Calculated properties

| formula | space group | case | theory | remark | result |
|---|---|---|---|---|---|
| Zr4NiAg | P4/mcc | (101) surface, 4.1 Å film | PBEsol | - | surface formation energy 1.8 J/m2 |
| Cd3SSeTe | P63mc | O substituting for S, 1 in 6 | r2SCAN | - | a-axis lattice constant 4.349 Å; unit-cell edge length c 21.26 Å; average bond length at the dopant site (4 nearest neighbors) 2.289 Å; relative change in volume per atom -2.255 % |
| TaSn2 | I4/mcm | Al-on-Sn substitution, 1 in every 16 substituted | r2SCAN | - | density of states N(E) averaged over approximately EF ± 0.4 eV 0.458 states/eV per atom |
| CaO2 | - | slab model of the (001) surface, approximately 14 Å thick, with Ba on the outermost Ca sites | PBEsol | doubtful | ionization energy 1.3 eV |
| Ag8Zn2Ga(001) | C2/m | 12.2 Å thin film | r2SCAN | - | average nearest-neighbor distance ⟨dNN⟩ 2.730 Å; distance between the top and bottom atomic planes of the slab 11.42 Å; closest atom–atom distance 2.670 Å |
| Pd5Se(100) | C2/m | 11.5 Å thin film | r2SCAN | - | density of states N(E) averaged over approximately EF ± 0.2 eV 0.782 states/eV per atom |
| Sr2MgZn | R3m | Sn-on-Mg substitution, 1 in every 7 substituted | rev-vdW-DF2 | - | density of states N(E) averaged over approximately EF ± 0.4 eV 0.863 states/eV per atom |
| LiAgAl2Se4 | I-4 | - | r2SCAN | - | elastic tensor component C44 25.56 GPa; polycrystalline Poisson's ratio ν (Hill average) 0.330; polycrystalline longitudinal sound velocity 4.179 km/s; transverse sound velocity vt of the polycrystalline aggregate 2.104 km/s; θD from elastic constants 243.6 K |
| lacunar spinel V4GeSe8(001) | - | 5.0 Å thin film | PBEsol | - | density of states N(E) averaged over approximately EF ± 0.2 eV 0.579 states/eV per atom; spin polarization near EF 18.26 %; largest atomic spin magnetic moment 0.852 μ_B |
| CrCo5(010) | Amm2 | 6.1 Å thin film | PBEsol | doubtful | E_vac − EF 4.5 eV |
| Hf3S2Se3Te | Cm | 2D slab, 2L | LDA | doubtful | ionization energy 5.2 eV |
| Ga5N4As | R3m | neutral missing Ga atom (site 5 of 5), 30-atom simulation cell, with respect to the elemental phases | PBEsol | doubtful: it relaxed to a cell whose proportions differ from the given one's by over 8% | formation energy E_f 3.5 eV |